Simulation summary

Formula	Space group	Theory	Remark	Result
monoclinic HgSH	P21/c	hybrid DFT (HSE06)	-	theoretical Eg (direct) 2.69 eV; theoretical band gap including spin-orbit coupling 2.44 eV; theoretical SOC-corrected minimum direct gap 2.71 eV
monoclinic Rb2SiSe4	C2/m	hybrid DFT (HSE06)	-	theoretical Eg (direct) 2.74 eV; theoretical band gap including spin-orbit coupling 2.66 eV
tetragonal TmBi2O4Br	P4/mmm	GW (G0W0@r2SCAN)	4f levels left out	theoretical Eg (direct) 3.18 eV; quasi-particle pole strength at the valence band top 0.78; quasi-particle pole strength at the conduction band bottom 0.83; theoretical band gap including spin-orbit coupling 2.63 eV; theoretical SOC-corrected minimum direct gap 3.01 eV
tetragonal La2HfN2S2	I4/mmm	hybrid DFT (HSE06)	-	theoretical Eg (direct) 1.84 eV; theoretical band gap including spin-orbit coupling 1.62 eV; theoretical SOC-corrected minimum direct gap 1.68 eV